Simulation summary

Bi2CaTe4 (space group #166) by r2SCAN+rVV10 -> ρ_calc 6.65 g cm⁻³, E_compound − E_competing phases 24 meV atom⁻¹, cohesive energy of the solid 3.17 eV per atom
Heusler MnCo2Si by PBEsol -> mean spin polarisation of the phonon-limited current 100 %, maximum current spin polarization in any direction (electron–phonon scattering only) 100 %, abs(mean current spin polarization), e–ph scattering only 100 %, ρ_el-ph (T = 300 K, lowest-resistivity direction) 10.57 μΩ cm